{"formula": "ZnO", "sg": "F-43m", "case": "(110) surface, 9.7 Å film", "xc": "HSE06@PBE", "E_vac − E_VBM [eV]": 7.5, "experimental value": "ZnO (P63mc): ionisation energy = 8 eV (approximate)"}
{"formula": "sodium tantalum niobium oxide (Na2TaNbO6)", "sg": "R-3", "xc": "GGA-PBE", "V/N [Å³ per atom]": 12}
{"formula": "GeSi5(11-20) surface", "sg": "P3m1", "case": "5.8 Å film, hydrogen-capped", "xc": "HSE06@PBE", "calculated minimum direct energy gap [eV]": 2.155}
{"formula": "NaCl-type rubidium bromide", "case": "neutral hydrogen interstitial (H_i), 32-atom cell", "xc": "GGA-PBE", "total magnetic moment per cell [Bohr magnetons]": 1, "largest atomic spin magnetic moment [Bohr magnetons]": 0.711}